Within LAK on r2SCAN geometries, a Zn atom (bonded to 5 O; 3.67 Å from the defect) at an O vacancy (charge 0; the missing O was bonded to 2 In and 2 Ga; nearest metals In at 1.6 Å, Ga at 2.0 Å, Ga at 2.4 Å, In at 2.6 Å and Zn at 2.9 Å) in am-InGaZnO₄ (remark: such values missed their lab check; a learned potential made the glass) is found to have a ⁶⁷Zn quadrupolar coupling constant C_Q of 20.9 MHz.
Within r²SCAN, a Zn atom (bonded to 4 O; 3.43 Å from the defect) at an O vacancy holding one H (charge -1; as H on metal; the missing O was bonded to 1 In, 1 Ga and 1 Zn; nearest metals Ga at 1.6 Å, In at 2.2 Å, Zn at 2.9 Å, In at 3.3 Å and In at 3.5 Å) in In-Ga-Zn oxide (amorphous, 5:1:6 metal atomic ratio) (remark: such values missed their lab check; a learned potential made the glass; it may ionize in a larger cell; metals trap two of the electrons, and in HSE06 such forms are almost never as stable as charge +1) is found to have a ⁶⁷Zn quadrupolar coupling constant C_Q of 21.9 MHz and an EFG tensor asymmetry of 0.78.
A Zn atom (bonded to 5 O; 3.94 Å from the defect) at an O vacancy holding one H (charge +1; as H on metal; the missing O was bonded to 1 In and 3 Zn; nearest metals Zn at 1.9 Å, In at 2.1 Å, Zn at 2.3 Å, Zn at 2.8 Å and Zn at 3.2 Å) in amorphous ternary oxide containing indium and zinc in a mole ratio of 1 to 3 was studied in r²SCAN (remark: such values missed their lab check; a learned potential made the glass), where its ⁶⁷Zn quadrupolar coupling constant C_Q equals 15.5 MHz and its EFG tensor asymmetry equals 0.87.
Within LAK on r2SCAN geometries, a Zn atom (bonded to 4 O; 2.37 Å from the defect) at an O vacancy (charge 0; the missing O was bonded to 4 Zn; nearest metals Zn at 1.5 Å, Zn at 1.6 Å, Zn at 2.3 Å, Zn at 2.4 Å and Zn at 3.6 Å) in amorphous Ga-Zn oxide (Ga:Zn = 1:5) (remark: such values missed their lab check; a learned potential made the glass) is found to have a ⁶⁷Zn quadrupolar coupling constant C_Q of 19.3 MHz.
Within HSE06 on r2SCAN geometries, a Zn atom (bonded to 4 O; 2.39 Å from the defect) at an O vacancy (charge 0; the missing O was bonded to 1 In, 1 Ga and 2 Zn; nearest metals Zn at 1.7 Å, In at 1.7 Å, Ga at 2.0 Å, Zn at 2.4 Å and Zn at 3.5 Å) in In-Ga-Zn oxide (amorphous, 2:1:3 metal atomic ratio) (remark: such values missed their lab check; a learned potential made the glass; it may ionize in a larger cell; includes a lasting rearrangement of the glass; the sign means little, as η is near 1) is found to have a ⁶⁷Zn quadrupolar coupling constant C_Q of -17.1 MHz.
A Zn atom (bonded to 4 O; 3.53 Å from the defect) at an O vacancy holding one H (charge +1; as H on metal; the missing O was bonded to 1 Ga and 2 Zn; nearest metals Ga at 1.8 Å, Zn at 2.0 Å, Zn at 2.5 Å, Zn at 3.5 Å and Zn at 3.7 Å) in In-Ga-Zn oxide (amorphous, 1:1:2 metal atomic ratio) was studied in HSE06 on r2SCAN geometries (remark: such values missed their lab check; a learned potential made the glass; the sign means little, as η is near 1), where its ⁶⁷Zn quadrupolar coupling constant C_Q equals 25.0 MHz.
A Zn atom (bonded to 3 O; to 4 O without the defect; 2.54 Å from the defect) at an O vacancy holding one H (charge -1; as H on metal; the missing O was bonded to 1 Ga and 2 Zn; nearest metals Ga at 1.9 Å, Zn at 2.0 Å, Zn at 2.5 Å, Zn at 3.5 Å and Zn at 3.6 Å) in amorphous In-Ga-Zn oxide (In:Ga:Zn = 1:1:4) was studied in HSE06 on r2SCAN geometries (remark: such values missed their lab check; a learned potential made the glass; metals trap two of the electrons, and in HSE06 such forms are almost never as stable as charge +1; includes a lasting rearrangement of the glass), where its ⁶⁷Zn quadrupolar coupling constant C_Q equals 50.8 MHz.
A Zn atom (bonded to 4 O; 3.12 Å from the defect) at an O vacancy holding one H (charge -1; as H on metal; the missing O was bonded to 4 Zn; nearest metals Zn at 1.8 Å, Zn at 1.9 Å, Zn at 2.1 Å, Zn at 2.7 Å and Zn at 3.1 Å) in amorphous In-Zn oxide (In:Zn = 1:5) was studied in HSE06 on r2SCAN geometries (remark: such values missed their lab check; a learned potential made the glass; it may ionize in a larger cell; metals trap two of the electrons, and in HSE06 such forms are almost never as stable as charge +1), where its ⁶⁷Zn quadrupolar coupling constant C_Q equals 15.0 MHz.
Within LAK on r2SCAN geometries, a Zn atom (bonded to 5 O; 2.70 Å from the defect) at an O vacancy holding one H (charge -1; as H on metal; the missing O was bonded to 1 Ga and 2 Zn; nearest metals Ga at 1.5 Å, Zn at 1.7 Å, Zn at 1.8 Å, Zn at 2.7 Å and Ga at 3.3 Å) in amorphous In-Ga-Zn oxide (In:Ga:Zn = 1:3:6) (remark: such values missed their lab check; a learned potential made the glass; metals trap two of the electrons, and in HSE06 such forms are almost never as stable as charge +1) is found to have a ⁶⁷Zn quadrupolar coupling constant C_Q of 19.9 MHz.
A Zn atom (bonded to 4 O; 3.62 Å from the defect) at interstitial H (charge -1; as H on metal; nearest metals In at 1.8 Å, In at 2.0 Å, In at 2.9 Å, In at 2.9 Å and In at 3.0 Å) in amorphous ternary oxide containing indium and zinc in a mole ratio of 1 to 1 was studied in LAK on r2SCAN geometries (remark: such values missed their lab check; a learned potential made the glass; usually not the lowest form at this charge), where its ⁶⁷Zn quadrupolar coupling constant C_Q equals 22.2 MHz.
A Zn atom (bonded to 5 O; 3.87 Å from the defect) at an O vacancy holding one H (charge -1; as H on metal; the missing O was bonded to 2 In and 1 Ga; nearest metals Ga at 1.8 Å, In at 1.8 Å, In at 2.0 Å, Ga at 3.2 Å and Ga at 3.2 Å) in In-Ga-Zn oxide (amorphous, 1:3:2 metal atomic ratio) was studied in r²SCAN (remark: such values missed their lab check; a learned potential made the glass; it may ionize in a larger cell; metals trap two of the electrons, and in HSE06 such forms are almost never as stable as charge +1), where its ⁶⁷Zn quadrupolar coupling constant C_Q equals -15.3 MHz and its EFG tensor asymmetry equals 0.26.
Within HSE06 on r2SCAN geometries, a Zn atom (bonded to 4 O at 1.91 to 2.07 Å) in In-Ga-Zn oxide (amorphous, 2:1:2 metal atomic ratio) (pristine structure from quench run 2) (remark: such values missed their lab check; a learned potential made the glass; the sign means little, as η is near 1) is found to have a ⁶⁷Zn quadrupolar coupling constant C_Q of 18.9 MHz.
Within LAK on r2SCAN geometries, a Zn atom (bonded to 5 O at 1.94 to 2.30 Å) in In-Ga-Zn oxide (amorphous, 10:1:1 metal atomic ratio) (pristine structure from quench run 3) (remark: such values missed their lab check; a learned potential made the glass) is found to have a ⁶⁷Zn quadrupolar coupling constant C_Q of 17.8 MHz.
Within r²SCAN, a Zn atom (bonded to 3 O; to 4 O without the defect; 3.93 Å from the defect) at interstitial H (charge -1; as a hydroxyl; nearest metals Zn at 2.4 Å, In at 2.4 Å, In at 2.8 Å, Zn at 3.0 Å and In at 3.0 Å) in amorphous ternary oxide containing indium and zinc in a mole ratio of 1 to 2 (remark: such values missed their lab check; a learned potential made the glass; it may ionize in a larger cell; metals trap two of the electrons, and in HSE06 such forms are almost never as stable as charge +1) is found to have a ⁶⁷Zn quadrupolar coupling constant C_Q of 11.0 MHz and an EFG tensor asymmetry of 0.68.